Simulation summary

HSE06 ΔSCF on r2SCAN geometries predicts that a Ga atom (neighbours O at 1.81, 1.82, 1.85 and 1.91 Å; nearest metal Ga at 3.10 Å) in low-density a-InGaZnO4 (ρ = 4.75 g/cm³) (defect-free quenched configuration #6) (remark: not checked against measurements; a learned potential made the glass) has a Ga 2p core-level binding energy shift relative to the Ga average in the defect-free film of -0.47 eV. r2SCAN ΔSCF predicts that a Ga atom (neighbours O at 1.86, 1.87, 1.95 and 2.17 Å; H at 1.57 Å; nearest metal Ga at 2.85 Å; 1.58 Å from the defect) at interstitial H (charge -1; as H on metal; nearest metals Ga at 1.6 Å, Ga at 2.8 Å, Ga at 2.9 Å, Ga at 3.0 Å and Ga at 3.2 Å) in amorphous Ga2O3 (remark: not checked against measurements; a learned potential made the glass; usually not the lowest form at this charge; without the cell's charged background, about 0.2 eV higher per unit of positive charge) has a Ga 2p core-level binding energy shift relative to the Ga average in the defect-free film of -0.60 eV.